Computed values

HCOOH on the (111) surface of molybdenum
functional: r2SCAN+rVV10//rev-vdW-DF2
remark: the same calculation in rev-vdW-DF2 missed its lab check on binding energies
free energy of adsorption with harmonic vibrational contributions at 200 °C and 10 Pa: -0.73 eV
free energy of adsorption with harmonic vibrational contributions at 300 °C and 10 Pa: -0.47 eV
free energy of adsorption with harmonic vibrational contributions at 400 °C and 10 Pa: -0.21 eV